First-principles data

Crystal & Case & Theory & Remark & Result \\
\hline
reaction PtSi(s) + Pt(MeCp)(CH3)3(g) → Pt2Si(s) + 5 C(s) + 4 CH4(g) & - & optB88-vdW//rev-vdW-DF2 & this method missed its lab check, putting depositions too far uphill & reaction energy (electronic) -5.68 eV; reaction free energy at 200 °C with each gas at 1 bar -7.32 eV; reaction free energy at 300 °C with each gas at 1 bar -7.62 eV; reaction free energy at 400 °C with each gas at 1 bar -7.92 eV \\
wurtzite Zn$_{0.667}$Mg$_{0.333}$O, 180° domain wall, (11$\bar{2}$0) wall plane & the armchair inversion boundary, one random arrangement of 240 sites & r2SCAN+rVV10 & - & d$_{mean}$(Zn) inside a domain 1.971 Å; d$_{mean}$(Mg) inside a domain 1.961 Å; mean bond length d$_{av}$ of Zn in the domain-wall layer 1.971 Å; mean bond length d$_{av}$ of Mg in the domain-wall layer 1.958 Å \\
dissociation of adsorbed N$_{2}$H$_{4}$ into 2 adsorbed NH$_{2}$ on Mo(110) at an O precoverage of 10.7 nm⁻² & 1.12 nm² cell & harmonic transition-state theory on rev-vdW-DF2 & this method missed its lab check on clean surfaces' barriers; the layer has a lower arrangement that the search missed; any barrier to entering the layer is left out & log10 of the reactive sticking coefficient at 300 °C, neglecting site blocking by the layer 0.0 \\
gaseous Ir(Me-amd) & name: (N,N'-dimethylacetamidinato)iridium & PBE0-D3(BJ)//ωB97X-D3(BJ) & - & triplet energy relative to the singlet (without ZPE) 0.31 eV \\
HfO$_{2}$ in the polar orthorhombic Pca2_1 phase & (001) film at +2% biaxial strain & r2SCAN+rVV10 & - & average QTAIM atomic charge of Hf 2.74 e; average QTAIM atomic charge of O -1.37 e \\
CH$_{3}$CCH surface species on a CoSi$_{2}$(111) slab with silicon termination & - & detailed balance with unit sticking on optB88-vdW//rev-vdW-DF2 & the same calculation in rev-vdW-DF2 missed its lab check on binding energies & log10(k$_{des}$/s⁻¹) at 200 °C -5.6; log10(k$_{des}$/s⁻¹) at 300 °C -1.5; log10(k$_{des}$/s⁻¹) at 400 °C 1.4 \\
gas-phase reaction CHBr3 → CHBr2 + Br & - & PBE0-D3(BJ) & - & length of the C-Br bond to the dissociating ligand before dissociation 1.920 Å; total Wiberg-Mayer bond order to the leaving ligand 1.00; relaxed force constant of the dissociating bond 240 N/m; net charge on the dissociating ligand in the undissociated reactant from Bader analysis -0.03 e; electronic dissociation energy to unrelaxed fragments 288 kJ/mol \\
amorphous gallium zinc oxide with an atomic Ga:Zn ratio of 5:1 & O atom (neighbours Ga at 1.90 Å (which has 4 O), Ga at 1.90 Å (5 O), Ga at 2.12 Å (5 O), Zn at 2.14 Å (4 O); 3.09 Å from the defect) at an O vacancy (charge +2; the missing O was bonded to 3 Ga and 1 Zn; nearest metals Ga at 2.1 Å, Ga at 2.3 Å, Ga at 2.8 Å, Zn at 2.9 Å and Ga at 3.1 Å) & r2SCAN ΔSCF & not checked against measurements; a learned potential made the glass; includes a lasting rearrangement of the glass; without the cell's charged background, about 0.2 eV higher per unit of positive charge & E$_{B}$(O 1s) − ⟨E$_{B}$(O 1s, defect-free film)⟩ 0.32 eV \\